Si–C bond breaking by F⁻ in aqueous solution for SiF₃–C₆H₅, a cluster model of an unexposed or plasma-treated low-k dielectric film, plus 3 explicit H2O, etchant conc. 1 M, proceeding associatively on a path other than the lowest found
functional: ωB97M-V/SMD//B3LYP-D4
remark: this method missed its lab check; rough, as a constrained structure stands in for a saddle
Gibbs energy of activation at 25 °C taken as the largest increase from the reactants or any preceding minimum: 121.8 kJ mol⁻¹